Formula & Space group & Case & Method & Remark & Orientationally averaged effective hole mass (harmonic average) [mₑ] \\
\hline
cadmium pyrovanadate (Cd$_{2}$V$_{2}$O$_{7}$) & C2/m & - & GGA-PBE & - & 2.056 \\
ZrTi$_{2}$GeO$_{8}$ & P2 & - & GLLB-SC & doubtful & 4.081 \\
Na2PtC2 & P-3m1 & - & r²SCAN & doubtful & 0.510 \\
Ca$_{2}$SrTi$_{3}$O$_{9}$ & Amm2 & uniaxial [100] strain of -4.5%, laterally clamped & GGA-PBE & - & 1.216 \\
ordered TlGaSe$_{1.5}$Te$_{0.25}$S$_{0.25}$ & Amm2 & - & GGA-PBEsol & - & 0.700 \\
ordered In$_{0.2}$Ga$_{0.6}$Al$_{0.2}$P & Imm2 & - & GGA-PBE & - & 0.234 \\
Na2TaNbO6 & P4/mmm & - & RPBE & doubtful & 1.674 \\
ordered ZnS$_{0.25}$Se$_{0.375}$Te$_{0.375}$ & Pm & - & GGA-PBE & - & 0.253 \\